Crystal  System  Method  Distance from Al to Ge (the 4 nearest Ge) [Å]  Stretching force constant between Al and Ge (the 4 nearest Ge) [eV/Å²]
zinc-blende Ge<sub>0.5</sub>Si<sub>0.5</sub>  Si-site Al (Al<sub>Si</sub>), ordered structure, -1 charge state  GGA-PBEsol  2.44  7.2